Calculated properties

Formula & Symmetry & System & experimental value & Method & Remark & Result \\
\hline
SnRhZrLi & F-43m, cubic & (001) biaxial strain, ε = -0.75% & - & TPSSh & - & calculated minimum vertical band gap 2.287 eV \\
Co$_2$RuNb & P4/mmm, tetragonal & [001]–[110] shear strain: +1.5% & - & r2SCAN meta-GGA & - & mean density of states in a window of roughly ±0.2 eV centred on E$_F$ 0.905 states/eV per atom; mean magnitude of the group velocity on the Fermi surface 3.548 10⁵ m/s; strain energy E$_s$ 1.559 meV atom⁻¹; τ 2.653 GPa \\
Zr4Mo4Al3Ga & Amm2 & - & - & DFT (PBEsol) & without LO-TO splitting & highest-frequency Γ mode without LO–TO splitting 366 cm-1 \\
Ba3LaN4 & I4/mmm & - & - & r2SCAN meta-GGA & - & crystal density 5.879 g/cc; average nearest-neighbor distance 2.409 Å; a-axis lattice constant 5.873 Å; c 9.941 Å; average nearest-neighbor distance at the 6-coordinate N site 2.791 Å \\
Pd$_6$WMg & P4/mmm, tetragonal & - & - & DFT (PBEsol) & - & V/N 14.7 Å³/atom \\
CdI2-type silicon(IV) sulfide & - & uniaxial strain ∥ [11-20]: +2.25%, transverse dimensions constant & - & PBEsol+D3 & - & strain energy E$_s$ 4.992 meV atom⁻¹; uniaxial stress σ (positive in tension) 4.355 GPa \\
AgCaTeCl & R-3m, rhombohedral & - & - & rVV10 & without LO-TO splitting & highest-frequency Γ mode without LO–TO splitting 210 cm-1 \\
NiRhF6 & R-3 & -1.2% biaxial strain in the (0001) plane & - & MS0 & - & calculated bandgap 0.54 eV \\
ordered Ba$_{0.5}$Sr$_{0.5}$CuSF & P4mm, tetragonal & - & - & PET-MAD-S 1.6 (machine-learned potential) & - & V/N 17.8 Å³/atom \\
CuLaCa & Cmcm, orthorhombic & lattice parameters set to CaLaNi values & - & r2SCAN+rVV10 & - & mean density of states in a window of roughly ±0.2 eV centred on E$_F$ 0.950 states/eV per atom \\
SnMgCl$_6$ & R-3, rhombohedral & - & - & DFT (PBEsol) & - & harmonic average of the effective mass of holes over crystal directions 0.955 m₀; Voigt–Reuss–Hill shear modulus 18.52 GPa; E$_{Hill}$ 45.04 GPa; C$_{11}$ 44.19 GPa; C$_{12}$ 8.51 GPa \\
W$_2$TaCN$_2$ & Amm2, orthorhombic & - & - & DFT (PBEsol) & - & bulk modulus 386 GPa \\
SnF$_2$Cl$_2$ & P2/c, monoclinic & at 4.5 GPa & - & rVV10 & without LO-TO splitting & highest-frequency Γ mode without LO–TO splitting 467 cm-1 \\
SnPtRhSc & I-4m2, tetragonal & - & - & DFT-LDA & - & V/N 16.2 Å³/atom \\
Lu$_2$S$_2$Te & Immm, orthorhombic & - & - & LAK & - & harmonic average of the effective mass of holes over crystal directions 0.351 m₀ \\
Hg$_3$Be$_3$S$_4$Se$_2$ & P3m1, trigonal & - & - & DFT (PBEsol) & - & formation energy per atom -0.45 eV atom⁻¹ \\
A15 SnMo$_3$ & Pm-3n, cubic & - & - & r2SCAN meta-GGA & - & electron-phonon mass enhancement parameter λ 0.468; electronic mean free path at T = 300 K 5.712 nm \\
HgAu$_2$GeTe$_4$ & I-42m, tetragonal & - & - & vdW-DF & without LO-TO splitting & highest-frequency Γ mode without LO–TO splitting 184 cm-1 \\
RuLiF$_6$ & R-3, rhombohedral & - & - & PET-OMat-S (machine-learned potential) & without LO-TO splitting & highest-frequency Γ mode without LO–TO splitting 635 cm-1 \\
Cd$_2$BaCs$_2$Se$_4$ & C2/m, monoclinic & uniaxial strain ∥ [100]: +3.6% & - & GLLB-SC & - & calculated minimum vertical band gap 3.170 eV \\
PbB$_2$SnO$_6$ & R-3, rhombohedral & uniaxial strain ∥ [0001]: +3% & - & r2SCAN meta-GGA & - & strain energy E$_s$ 2.543 meV atom⁻¹; uniaxial stress σ (positive in tension) 2.284 GPa \\
15R-zinc(II) sulfide & - & uniaxial strain ∥ [11-20]: +3.6%, transverse dimensions constant & unstrained ZnS (phase not stated): static permittivity 8.3 (bulk value) & r2SCAN meta-GGA & - & ε(0) 8.9 \\
InCoSi & P2$_1$/m, monoclinic & (010) biaxial strain, ε = +1% & - & vdW-DF3-opt2 & - & mean density of states in a window of roughly ±0.2 eV centred on E$_F$ 0.535 states/eV per atom \\
LaRuRhP2 & I-4m2 & - & - & r2SCAN meta-GGA & - & formation energy per atom -1.19 eV atom⁻¹ \\